Simulation summary

monoclinic Hf2Y3RbO9 in #11 by GGA-PBEsol → total magnetic moment per atom 0.00 Bohr magnetons per atom
trigonal NaCs2 in #164 by r²SCAN+rVV10 → largest atom-resolved magnetic moment 0.12 μB, Js 0.01 T, absolute spin polarisation at the Fermi level 36 %
hexagonal BiSr4LiTe3 in #194 by r²SCAN+rVV10 → total magnetic moment per atom 0.00 Bohr magnetons per atom
tetragonal WV4C4 in #87 by r²SCAN → atomic volume 10.0 Å³ per atom